Calculated properties

r²SCAN-L run on HgMgTe2 [C2/m] finished: enthalpy of formation = -0.5 eV atom⁻¹
DFT-PBEsol run on In4Ag [C2/m] finished: enthalpy of formation = 0.0 eV atom⁻¹
r²SCAN-L run on Mn3Si [Pm-3n] (remark: doubtful) finished: enthalpy of formation = -0.2 eV atom⁻¹; vs expt.: Mn3Si (Fm-3m): formation enthalpy -114 kJ/mol (298 K)
PET-OMat-S (machine-learned potential) run on Hg3BeSe2Te2 [Cmm2] finished: enthalpy of formation = -0.2 eV atom⁻¹
DFT-PBEsol run on Zr4AuIn3 [P4/mmm] finished: enthalpy of formation = -0.4 eV atom⁻¹
DFT-r2SCAN run on In2B2O4SeS [Cm] finished: enthalpy of formation = -1.7 eV atom⁻¹
DFT-PBEsol run on LaRbS2 [R3m] finished: enthalpy of formation = -1.9 eV atom⁻¹
revTPSS run on MgTi2Sn [P4/mmm] finished: enthalpy of formation = -0.2 eV atom⁻¹
LAK run on AlRh2Cu [Fm-3m] finished: enthalpy of formation = -0.6 eV atom⁻¹
rev-vdW-DF2 run on Cu2SrTe2 [I4/mmm] finished: enthalpy of formation = -0.6 eV atom⁻¹
DFT-r2SCAN run on Sr4Ga6O12Te [I-43m] finished: enthalpy of formation = -2.4 eV atom⁻¹
DFT (LDA) run on CoBi2O6 [P-31m] (remark: doubtful: it includes the strain energy of another functional's geometry) finished: enthalpy of formation = -1.0 eV atom⁻¹
r²SCAN+SOC run on AlTiSi [Cmcm] finished: enthalpy of formation = -0.5 eV atom⁻¹
rMS-RPBEl run on SnNa2F6 [P-31m] finished: enthalpy of formation = -2.6 eV atom⁻¹
DFT-PBEsol run on CdScNaH6 [P-6] finished: enthalpy of formation = -0.2 eV atom⁻¹
DFT-HSE06 run on ZnCd3Ca [I4mm] (remark: doubtful: it includes the strain energy of another functional's geometry) finished: enthalpy of formation = -0.2 eV atom⁻¹
WC run on TaRh2Zn [I4/mmm] finished: enthalpy of formation = -0.6 eV atom⁻¹
PET-OMat-S (machine-learned potential) run on La5Si [Cmmm] finished: enthalpy of formation = -0.1 eV atom⁻¹
AM05+SOC run on Ir2YB2C [I4/mmm] (remark: doubtful: it includes the strain energy of another functional's geometry) finished: enthalpy of formation = -0.5 eV atom⁻¹
DFT-r2SCAN run on Ru3WMo4 [I4/mmm] finished: enthalpy of formation = 0.3 eV atom⁻¹
PBEsol+D3(BJ) run on CdCs2O2 [I4/mmm] (remark: doubtful: it includes the strain energy of another functional's geometry) finished: enthalpy of formation = -1.1 eV atom⁻¹
WC run on Cd4ZnSeTe4 [R3m] finished: enthalpy of formation = -0.3 eV atom⁻¹
WC run on Cd4Te3S [P-43m] (remark: doubtful: it includes the strain energy of another functional's geometry) finished: enthalpy of formation = -0.4 eV atom⁻¹
OFR2 run on Ga3InAsSb3 [R3m] (remark: doubtful: it includes the strain energy of another functional's geometry) finished: enthalpy of formation = -0.2 eV atom⁻¹
RPA@r²SCAN run on tetragonal IrV finished: enthalpy of formation = -0.5 eV atom⁻¹
DFT (LDA) run on InSb2O4Br [P4/mmm] (remark: doubtful: it includes the strain energy of another functional's geometry) finished: enthalpy of formation = -1.6 eV atom⁻¹
DFT (LDA) run on Sn2Cr [I4/mmm] finished: enthalpy of formation = 0.4 eV atom⁻¹
DFT-PBEsol run on TaCaGe [P4/nmm] finished: enthalpy of formation = -0.5 eV atom⁻¹
rMS-RPBEl run on Al4AsSb3 [Pmm2] finished: enthalpy of formation = -0.2 eV atom⁻¹
SG4 run on ZrPdGa [P-6m2] finished: enthalpy of formation = -0.8 eV atom⁻¹
DFT-HSE06 run on Ca2GeSi [Amm2] (remark: doubtful: it includes the strain energy of another functional's geometry) finished: enthalpy of formation = -0.6 eV atom⁻¹
DFT-PBEsol run on Ba2LaRuO6 [P-1] (remark: not the ground state) finished: enthalpy of formation = -2.5 eV atom⁻¹